{"formula": "aqueous-phase reaction in which peroxyacetic acid oxidizes the Ge-Ge bond of the germanium model cluster GeH(GeH3)2-GeH3", "case": "3 further explicit waters, etchant at 1 mol/L, one-step oxidation", "xc": "ωB97M-V/SMD//B3LYP-D4", "remark": "this method missed its lab check; the change with temperature is unreliable; B3LYP-D4 and ωB97M-V disagree, so the saddle may be misplaced; probably too high, as this functional overestimates saddles with a long O-O bond; ωB97M-V's barriers for Ge and SiGe are far above those from measured etch rates", "effective activation Gibbs energy at 80 °C (maximum rise above the lowest preceding minimum, reactants included) [kJ/mol]": 158.2, "log10 of the Eyring rate constant per bond (s⁻¹) at 80 °C and 1 M etchant": -10.5}
{"formula": "Sc-O bond breaking by F⁻(aq) in Sc2O3 modeled as a Sc(OH)2(H2O)-OSc(OH)2(H2O) cluster", "case": "3 further explicit waters, etchant at 1 mol/L, a path on which the metal first binds the new group", "xc": "ωB97M-V/SMD//B3LYP-D4", "remark": "this method missed its lab check; the change with temperature is unreliable; the metal has fewer neighbors than in many solids, so may react far more easily than its film; the metal may hold too few waters; ωB97M-V's barriers on metals are below measured ones; forms with a further bridge, which can be much lower, were left out", "effective activation Gibbs energy at 80 °C (maximum rise above the lowest preceding minimum, reactants included) [kJ/mol]": 49.1, "log10 of the Eyring rate constant per bond (s⁻¹) at 80 °C and 1 M etchant": 5.6}
{"formula": "the aqueous cleavage of the Hf-O bond of Hf(OH)3-OSi(OH)3 (a cluster model of a silicate of Hf) by HF", "case": "3 further explicit waters, etchant at 1 mol/L, a path on which the metal first binds the new group", "xc": "ωB97M-V/SMD//B3LYP-D4", "remark": "this method missed its lab check; the change with temperature is unreliable; the metal has fewer neighbors than in many solids, so may react far more easily than its film; the metal may hold too few waters; ωB97M-V's barriers on metals are below measured ones; forms with a further bridge, which can be much lower, were left out", "effective activation Gibbs energy at 80 °C (maximum rise above the lowest preceding minimum, reactants included) [kJ/mol]": 65.1, "log10 of the Eyring rate constant per bond (s⁻¹) at 80 °C and 1 M etchant": 3.2}
{"formula": "the aqueous cleavage of the Ge-Si bond of Ge(SiH3)2F-SiH3 (a cluster model of SiGe) by OH⁻", "case": "3 further explicit waters, etchant at 1 mol/L, associative path", "xc": "ωB97M-V/SMD//B3LYP-D4", "remark": "this method missed its lab check; the change with temperature is unreliable; ωB97M-V's barriers for Ge and SiGe are far above those from measured etch rates", "effective activation Gibbs energy at 80 °C (maximum rise above the lowest preceding minimum, reactants included) [kJ/mol]": 126.4, "log10 of the Eyring rate constant per bond (s⁻¹) at 80 °C and 1 M etchant": -5.8}
{"formula": "the aqueous cleavage of the Si-O bond of Si(OSiH3)2(CH3)-OSiH3 (a cluster model of a low-k organosilicate) by H2O2 (keeping its O-O bond)", "case": "3 further explicit waters, etchant at 1 mol/L, associative path", "xc": "ωB97M-V/SMD//B3LYP-D4", "remark": "this method missed its lab check; the change with temperature is unreliable", "effective activation Gibbs energy at 80 °C (maximum rise above the lowest preceding minimum, reactants included) [kJ/mol]": 123.7, "log10 of the Eyring rate constant per bond (s⁻¹) at 80 °C and 1 M etchant": -5.4}
{"formula": "splitting of Si(OH)F2-OH at its Si-O bond by HF with water as the solvent", "case": "3 further explicit waters, etchant at 1 mol/L, associative path", "xc": "ωB97M-V/SMD//B3LYP-D4", "remark": "this method missed its lab check; the change with temperature is unreliable", "effective activation Gibbs energy at 80 °C (maximum rise above the lowest preceding minimum, reactants included) [kJ/mol]": 41.5, "log10 of the Eyring rate constant per bond (s⁻¹) at 80 °C and 1 M etchant": 6.7}
{"formula": "the aqueous cleavage of the Si-Si bond of SiH2(SiH3)-SiH3 (a cluster model of silicon) by HF with acetic acid", "case": "3 further explicit waters, etchant at 1 mol/L, its parts already together, associative path", "xc": "ωB97M-V/SMD//B3LYP-D4", "remark": "this method missed its lab check; the change with temperature is unreliable", "effective activation Gibbs energy at 80 °C (maximum rise above the lowest preceding minimum, reactants included) [kJ/mol]": 111.4, "log10 of the reaction rate per bond in 1/s from the Eyring equation at 80 °C with the preassociated etchant complex at 1 M": -3.6}
{"formula": "hydrolytic cleavage of the Si–H bond in Si(SiH3)2(OH)-H (a cluster representing silicon) in liquid water", "case": "3 further explicit waters, in pure water, associative path", "xc": "ωB97M-V/SMD//B3LYP-D4", "remark": "this method missed its lab check; the change with temperature is unreliable", "effective activation Gibbs energy at 80 °C (maximum rise above the lowest preceding minimum, reactants included) [kJ/mol]": 108.7, "log10 of the Eyring rate constant per bond (s⁻¹) in pure water at 80 °C": -3.2, "effective activation Gibbs energy at 160 °C (maximum rise above the lowest preceding minimum, reactants included) [kJ/mol]": 122.1, "log10 of the Eyring rate constant per bond (s⁻¹) in pure water at 160 °C": -1.8}
{"formula": "aqueous hydrolysis of the silicon model compound Si(SiH3)3-SiH3 at the Si-Si bond", "case": "3 further explicit waters, in pure water, direct path with no adduct", "xc": "ωB97M-V/SMD//B3LYP-D4", "remark": "this method missed its lab check; the change with temperature is unreliable", "effective activation Gibbs energy at 80 °C (maximum rise above the lowest preceding minimum, reactants included) [kJ/mol]": 163.5, "log10 of the Eyring rate constant per bond (s⁻¹) in pure water at 80 °C": -11.3, "effective activation Gibbs energy at 160 °C (maximum rise above the lowest preceding minimum, reactants included) [kJ/mol]": 175.4, "log10 of the Eyring rate constant per bond (s⁻¹) in pure water at 160 °C": -8.2}
{"formula": "aqueous cleavage of the Si-O bond of Si(OH)-O at a corner of the prism Si6O9, on the edge between its two triangles, whose other corners bear H (a cluster model of SiO2) by water (helped by H3PO4)", "case": "3 further explicit waters, etchant at 1 mol/L, associative path", "xc": "ωB97M-V/SMD//B3LYP-D4", "remark": "this method missed its lab check; the change with temperature is unreliable", "effective activation Gibbs energy at 80 °C (maximum rise above the lowest preceding minimum, reactants included) [kJ/mol]": 115.7, "log10 of the Eyring rate constant per bond (s⁻¹) at 80 °C and 1 M etchant": -4.2, "effective activation Gibbs energy at 160 °C (maximum rise above the lowest preceding minimum, reactants included) [kJ/mol]": 134.8, "log10 of the Eyring rate constant per bond (s⁻¹) at 160 °C and 1 M etchant": -3.3}
{"formula": "Si-Si bond cleavage in Si(SiH3)F2-SiH3 (a cluster model of silicon) by HF in aqueous solution", "case": "1 further explicit water, etchant at 1 mol/L, direct path with no adduct", "xc": "ωB97M-V/SMD//B3LYP-D4", "remark": "this method missed its lab check; the change with temperature is unreliable", "effective activation Gibbs energy at 80 °C (maximum rise above the lowest preceding minimum, reactants included) [kJ/mol]": 122.1, "log10 of the Eyring rate constant per bond (s⁻¹) at 80 °C and 1 M etchant": -5.2}
{"formula": "the aqueous cleavage of the Al-N bond of Al(OH)2(H2O)-NHAl(OH)2(H2O) (a cluster model of AlN) by acetic acid", "case": "3 further explicit waters, etchant at 1 mol/L, a path on which the metal first binds the new group", "xc": "ωB97M-V/SMD//B3LYP-D4", "remark": "this method missed its lab check; the change with temperature is unreliable; the metal has fewer neighbors than in many solids, so may react far more easily than its film; the metal may hold too few waters; ωB97M-V's barriers on metals are below measured ones; forms with a further bridge, which can be much lower, were left out", "effective activation Gibbs energy at 80 °C (maximum rise above the lowest preceding minimum, reactants included) [kJ/mol]": 51.9, "log10 of the Eyring rate constant per bond (s⁻¹) at 80 °C and 1 M etchant": 5.2}
{"formula": "the aqueous cleavage of the Si-Si bond of SiH(SiH3)(OH)-SiH3 (a cluster model of silicon) by OH⁻", "case": "3 further explicit waters, etchant at 1 mol/L, associative path", "xc": "ωB97M-V/SMD//B3LYP-D4", "remark": "this method missed its lab check; the change with temperature is unreliable", "effective activation Gibbs energy at 80 °C (maximum rise above the lowest preceding minimum, reactants included) [kJ/mol]": 51.0, "log10 of the Eyring rate constant per bond (s⁻¹) at 80 °C and 1 M etchant": 5.3}
{"formula": "aqueous oxidation of the Ge-H bond of GeH(GeH3)2-H (a cluster model of germanium) by H2O2 with H3O⁺", "case": "3 further explicit waters, etchant at 1 mol/L, its parts already together, one-step oxidation", "xc": "ωB97M-V/SMD//B3LYP-D4", "remark": "this method missed its lab check; the change with temperature is unreliable; ωB97M-V's barriers for Ge and SiGe are far above those from measured etch rates", "effective activation Gibbs energy at 80 °C (maximum rise above the lowest preceding minimum, reactants included) [kJ/mol]": 133.0, "log10 of the reaction rate per bond in 1/s from the Eyring equation at 80 °C with the preassociated etchant complex at 1 M": -6.8}
{"formula": "Ge(GeH3)2(SiH3)-H + H2O2 reaction (aqueous Ge-H oxidation, cluster model of SiGe)", "case": "3 further explicit waters, etchant at 1 mol/L, one-step oxidation", "xc": "ωB97M-V/SMD//B3LYP-D4", "remark": "this method missed its lab check; the change with temperature is unreliable; B3LYP-D4 and ωB97M-V disagree, so the saddle may be misplaced; probably too high, as this functional overestimates saddles with a long O-O bond; ωB97M-V's barriers for Ge and SiGe are far above those from measured etch rates", "effective activation Gibbs energy at 80 °C (maximum rise above the lowest preceding minimum, reactants included) [kJ/mol]": 166.3, "log10 of the Eyring rate constant per bond (s⁻¹) at 80 °C and 1 M etchant": -11.7}
{"formula": "aqueous oxidation of the Ge-Si bond of GeH2(SiH3)-SiH3 (a cluster model of SiGe) by peracetic acid with HF", "case": "3 further explicit waters, etchant at 1 mol/L, its parts already together, one-step oxidation", "xc": "ωB97M-V/SMD//B3LYP-D4", "remark": "this method missed its lab check; the change with temperature is unreliable; ωB97M-V's barriers for Ge and SiGe are far above those from measured etch rates", "effective activation Gibbs energy at 80 °C (maximum rise above the lowest preceding minimum, reactants included) [kJ/mol]": 120.5, "log10 of the reaction rate per bond in 1/s from the Eyring equation at 80 °C with the preassociated etchant complex at 1 M": -5.0}
{"formula": "aqueous cleavage of the Si-O bond of Si(CH2NH2)(OH)2-OSiH3 (a cluster model of a low-k film or a silane's monolayer) by OH⁻", "case": "3 further explicit waters, etchant at 1 mol/L, associative path", "xc": "ωB97M-V/SMD//B3LYP-D4", "remark": "this method missed its lab check; the change with temperature is unreliable", "effective activation Gibbs energy at 80 °C (maximum rise above the lowest preceding minimum, reactants included) [kJ/mol]": 61.8, "log10 of the Eyring rate constant per bond (s⁻¹) at 80 °C and 1 M etchant": 3.7}
{"formula": "SiON wet-etch step in which OH⁻ cleaves the Si-N bond of the model cluster Si(OSiH3)(NH2)2-NHSiH3 in water", "case": "3 further explicit waters, etchant at 1 mol/L, associative path", "xc": "ωB97M-V/SMD//B3LYP-D4", "remark": "this method missed its lab check; the change with temperature is unreliable; ωB97M-V's Si-N barriers are far below those from measured etch rates", "effective activation Gibbs energy at 80 °C (maximum rise above the lowest preceding minimum, reactants included) [kJ/mol]": 66.5, "log10 of the Eyring rate constant per bond (s⁻¹) at 80 °C and 1 M etchant": 3.0}
{"formula": "the aqueous cleavage of the Nb-N bond of NbO(OH)2-NHNbO(OH)2 (a cluster model of the oxidised surface of a nitride of Nb) by OH⁻", "case": "3 further explicit waters, etchant at 1 mol/L, hydrolysis", "xc": "ωB97M-V/SMD//B3LYP-D4", "remark": "this method missed its lab check; the change with temperature is unreliable; the metal has fewer neighbors than in many solids, so may react far more easily than its film; the metal may hold too few waters; ωB97M-V's barriers on metals are below measured ones; forms with a further bridge, which can be much lower, were left out", "effective activation Gibbs energy at 80 °C (maximum rise above the lowest preceding minimum, reactants included) [kJ/mol]": 54.0, "log10 of the Eyring rate constant per bond (s⁻¹) at 80 °C and 1 M etchant": 4.9}
{"formula": "H3PO4-aided breaking of the Si-Si bond by H2O under aqueous conditions in silicon modeled as the cluster Si(SiH3)F2-SiH3", "case": "3 further explicit waters, etchant at 1 mol/L, associative path", "xc": "ωB97M-V/SMD//B3LYP-D4", "remark": "this method missed its lab check; the change with temperature is unreliable", "effective activation Gibbs energy at 80 °C (maximum rise above the lowest preceding minimum, reactants included) [kJ/mol]": 95.8, "log10 of the Eyring rate constant per bond (s⁻¹) at 80 °C and 1 M etchant": -1.3, "effective activation Gibbs energy at 160 °C (maximum rise above the lowest preceding minimum, reactants included) [kJ/mol]": 111.3, "log10 of the Eyring rate constant per bond (s⁻¹) at 160 °C and 1 M etchant": -0.5}
{"formula": "breaking of a residual Si–Cl bond in SiO2 (modeled as a Si(OSiH3)2(OH)-Cl cluster) by OH⁻ in water", "case": "3 further explicit waters, etchant at 1 mol/L, direct path with no adduct", "xc": "ωB97M-V/SMD//B3LYP-D4", "remark": "this method missed its lab check; the change with temperature is unreliable", "effective activation Gibbs energy at 80 °C (maximum rise above the lowest preceding minimum, reactants included) [kJ/mol]": 47.5, "log10 of the Eyring rate constant per bond (s⁻¹) at 80 °C and 1 M etchant": 5.8}
{"formula": "the aqueous cleavage of the Si-O bond of Si(CH3)(OH)2-OSiH3 (a cluster model of a low-k organosilicate) by NH2O⁻", "case": "3 further explicit waters, etchant at 1 mol/L, associative path", "xc": "ωB97M-V/SMD//B3LYP-D4", "remark": "this method missed its lab check; the change with temperature is unreliable", "effective activation Gibbs energy at 80 °C (maximum rise above the lowest preceding minimum, reactants included) [kJ/mol]": 57.4, "log10 of the Eyring rate constant per bond (s⁻¹) at 80 °C and 1 M etchant": 4.4}
{"formula": "Si–Si bond oxidation in SiHF2-SiH3 (Si cluster model) by aqueous HO2⁻", "case": "3 further explicit waters, etchant at 1 mol/L, multistep oxidation", "xc": "ωB97M-V/SMD//B3LYP-D4", "remark": "this method missed its lab check; the change with temperature is unreliable; another path, with a much lower barrier, may be taken instead", "effective activation Gibbs energy at 80 °C (maximum rise above the lowest preceding minimum, reactants included) [kJ/mol]": 36.5, "log10 of the Eyring rate constant per bond (s⁻¹) at 80 °C and 1 M etchant": 7.5}
{"formula": "aqueous cleavage of the Si-N bond of Si(NH2)3-NHSiH3 (a cluster model of silicon nitride) by NH2OH (by its O)", "case": "3 further explicit waters, etchant at 1 mol/L, associative path", "xc": "ωB97M-V/SMD//B3LYP-D4", "remark": "this method missed its lab check; the change with temperature is unreliable; ωB97M-V's Si-N barriers are far below those from measured etch rates", "effective activation Gibbs energy at 80 °C (maximum rise above the lowest preceding minimum, reactants included) [kJ/mol]": 81.4, "log10 of the Eyring rate constant per bond (s⁻¹) at 80 °C and 1 M etchant": 0.8}
{"formula": "Ge–Ge bond scission by HF2⁻ in water for the germanium model cluster Ge(GeH3)3–GeH3", "case": "3 further explicit waters, etchant at 1 mol/L, direct path with no adduct", "xc": "ωB97M-V/SMD//B3LYP-D4", "remark": "this method missed its lab check; the change with temperature is unreliable; ωB97M-V's barriers for Ge and SiGe are far above those from measured etch rates", "effective activation Gibbs energy at 80 °C (maximum rise above the lowest preceding minimum, reactants included) [kJ/mol]": 178.1, "log10 of the Eyring rate constant per bond (s⁻¹) at 80 °C and 1 M etchant": -13.5}
{"formula": "aqueous cleavage of the Si-O bond of Si(CH3)3-OSi(OH)3 (a cluster model of a silylated oxide or low-k film) by HF", "case": "3 further explicit waters, etchant at 1 mol/L, associative path", "xc": "ωB97M-V/SMD//B3LYP-D4", "remark": "this method missed its lab check; the change with temperature is unreliable", "effective activation Gibbs energy at 80 °C (maximum rise above the lowest preceding minimum, reactants included) [kJ/mol]": 123.4, "log10 of the Eyring rate constant per bond (s⁻¹) at 80 °C and 1 M etchant": -5.4}
{"formula": "aqueous Si-O scission with HF as the etching species (Si(OSiH3)F2-OSiH3 cluster for SiO2)", "case": "2 further explicit waters, etchant at 1 mol/L, associative path", "xc": "ωB97M-V/SMD//B3LYP-D4", "remark": "this method missed its lab check; the change with temperature is unreliable; rough, as its top isn't a saddle", "effective activation Gibbs energy at 80 °C (maximum rise above the lowest preceding minimum, reactants included) [kJ/mol]": 54.1, "log10 of the Eyring rate constant per bond (s⁻¹) at 80 °C and 1 M etchant": 4.9}
{"formula": "aqueous cleavage of the Sn-O bond of Sn(CH3)(OH)2-OSn(OH)2CH3 (a cluster model of a tin-oxo resist) by Cl⁻", "case": "3 further explicit waters, etchant at 1 mol/L, a path on which the metal first binds the new group", "xc": "ωB97M-V/SMD//B3LYP-D4", "remark": "this method missed its lab check; the change with temperature is unreliable; the metal has fewer neighbors than in many solids, so may react far more easily than its film; the metal may hold too few waters; ωB97M-V's barriers on metals are below measured ones; forms with a further bridge, which can be much lower, were left out", "effective activation Gibbs energy at 80 °C (maximum rise above the lowest preceding minimum, reactants included) [kJ/mol]": 31.7, "log10 of the Eyring rate constant per bond (s⁻¹) at 80 °C and 1 M etchant": 8.2}
{"formula": "Ge-O bond breaking by F⁻(aq) in GeO2 modeled as a GeCl2(OH)-OGeH3 cluster", "case": "3 further explicit waters, etchant at 1 mol/L, associative path", "xc": "ωB97M-V/SMD//B3LYP-D4", "remark": "this method missed its lab check; the change with temperature is unreliable", "effective activation Gibbs energy at 80 °C (maximum rise above the lowest preceding minimum, reactants included) [kJ/mol]": 44.9, "log10 of the Eyring rate constant per bond (s⁻¹) at 80 °C and 1 M etchant": 6.2}
{"formula": "Hf–N bond scission in Hf(OH)3-NHHf(OH)3 (oxidized Hf nitride surface cluster) by aqueous H2O2 with retention of the O–O bond", "case": "3 further explicit waters, etchant at 1 mol/L, a path on which the metal first binds the new group", "xc": "ωB97M-V/SMD//B3LYP-D4", "remark": "this method missed its lab check; the change with temperature is unreliable; the metal has fewer neighbors than in many solids, so may react far more easily than its film; the metal may hold too few waters; ωB97M-V's barriers on metals are below measured ones; forms with a further bridge, which can be much lower, were left out", "effective activation Gibbs energy at 80 °C (maximum rise above the lowest preceding minimum, reactants included) [kJ/mol]": 61.9, "log10 of the Eyring rate constant per bond (s⁻¹) at 80 °C and 1 M etchant": 3.7}
{"formula": "aqueous cleavage of the Si-O bond of SiF3-OAs(OH)2 (a cluster model of arsenic-doped oxide) by HF with H3O⁺", "case": "3 further explicit waters, etchant at 1 mol/L, its parts already together, associative path", "xc": "ωB97M-V/SMD//B3LYP-D4", "remark": "this method missed its lab check; the change with temperature is unreliable", "effective activation Gibbs energy at 80 °C (maximum rise above the lowest preceding minimum, reactants included) [kJ/mol]": 44.5, "log10 of the reaction rate per bond in 1/s from the Eyring equation at 80 °C with the preassociated etchant complex at 1 M": 6.3}
{"formula": "aqueous cleavage of the Ga-O bond of Ga(OH)2(H2O)-OSn(OH)3 (a cluster model of an oxide of In, Ga, Zn or Sn, such as IGZO or ITO) by acid hydrolysis with H3O⁺", "case": "3 further explicit waters, etchant at 1 mol/L, hydrolysis", "xc": "ωB97M-V/SMD//B3LYP-D4", "remark": "this method missed its lab check; the change with temperature is unreliable; the metal has fewer neighbors than in many solids, so may react far more easily than its film; the metal may hold too few waters; ωB97M-V's barriers on metals are below measured ones; forms with a further bridge, which can be much lower, were left out", "effective activation Gibbs energy at 80 °C (maximum rise above the lowest preceding minimum, reactants included) [kJ/mol]": 55.7, "log10 of the Eyring rate constant per bond (s⁻¹) at 80 °C and 1 M etchant": 4.6, "effective activation Gibbs energy at 160 °C (maximum rise above the lowest preceding minimum, reactants included) [kJ/mol]": 58.8, "log10 of the Eyring rate constant per bond (s⁻¹) at 160 °C and 1 M etchant": 5.9}